Crystal	Symmetry	Case	Method	Remark	Result
Y₂Ni₂CGe₂	C2/m	at 8 GPa	GGA-PBEsol	-	volume 14.9 Å3/atom
BaCdO₂	P4/nmm	-	PBEsol+D3(BJ)	doubtful	hole effective mass mh* harmonically averaged over directions 1.043 m_0
Pb₂TiSnO₆	Fm3̄m	-	MACE-MPA-0 (machine-learned potential)	-	volume 13.3 Å3/atom
CsCaClBr₂	Cmcm	-	PET-MAD-S 1.6 (machine-learned potential)	-	shear modulus (VRH average) 10.70 GPa; VRH Young's modulus 27.39 GPa; isotropic Poisson ratio (VRH) 0.281; longitudinal sound speed in the polycrystalline material 3.158 km s⁻¹; aggregate shear-wave velocity VS 1.744 km s⁻¹; θD from the mean sound velocity 177.3 K